Calculated properties

amorphous Si4O5N2, reaction Si-O + H2O → Si-OH + H-O of one molecule with one Si-O bond, at one 1.64 Å bond picked for a low transition state, with the attacked Si bonded to 3 O and 1 N, and the leaving O to 2 Si at an angle of 94° to the bond, at the transition state
functional: r2SCAN+rVV10
remark: a learned potential made the glass
wavenumber of the imaginary mode with the remaining glass immobilised: 993 cm⁻¹
internuclear distance r between the attacked silicon and the leaving oxygen: 1.84 Å
d(Si–O) between the attacked atom and the O from the molecule: 1.85 Å
O(molecule)–H(transferred) distance: 1.19 Å
internuclear distance r from the migrating H to the leaving-group O: 1.24 Å

a-Si:H with 10 at.% H (H12Si108 model), reaction Si-H + H2 → Si-H + H2 of one molecule with one Si-H bond, at one 1.5 Å bond picked for a low product, with the attacked Si bonded to 1 H and 3 Si, and the leaving H to 1 Si, at the transition state
functional: r2SCAN+rVV10
remark: a learned potential made the glass; other bonds change too
wavenumber of the imaginary mode with the remaining glass immobilised: 1420 cm⁻¹
internuclear distance r between the attacked silicon and the leaving hydrogen: 1.74 Å
distance between the attacked Si and the attacking H of the molecule: 1.74 Å
H(attacking)–H(transferred) distance: 0.97 Å
internuclear distance r between the leaving and transferred H atoms: 1.17 Å

fluorosilicate glass (SiOF) with 7% F (modelled as Si36F8O68), reaction Si-O + H2 → Si-H + H-O of one molecule with one Si-O bond, at one 1.62 Å bond picked for a low transition state, with the attacked Si bonded to 1 F and 3 O, and the leaving O to 2 Si at an angle of 135° to the bond, at the transition state
functional: r2SCAN+rVV10
remark: the glass is a bond-switching model
wavenumber of the imaginary mode with the remaining glass immobilised: 1100 cm⁻¹
internuclear distance r between the attacked silicon and the leaving oxygen: 1.92 Å
distance between the attacked Si and the attacking H of the molecule: 1.64 Å
H(attacking)–H(transferred) distance: 0.99 Å
internuclear distance r from the migrating H to the leaving-group O: 1.26 Å

amorphous Si36N22C28H54 (SiCN:H, [H] = 39 at.%), reaction Si-CH3 + NH3 → Si-NH2 + CH4 of one molecule with one Si-CH3 bond, at the saddle point for one representative bond, initial d(Si–C) = 1.87 Å, attacked Si bound to 1 N + 3 C, leaving C to 3 H + 1 Si, initial angles to the bond at C = 105°, 113°, 116°
functional: r2SCAN+rVV10
remark: the glass is a bond-switching model
wavenumber of the imaginary mode with the remaining glass immobilised: 690 cm⁻¹
internuclear distance r between the attacked silicon and the leaving carbon: 2.58 Å
d(Si–N) between the attacked atom and the N from the molecule: 1.83 Å
N(molecule)–H(transferred) distance: 1.10 Å
internuclear distance r from the migrating H to the leaving-group C: 1.69 Å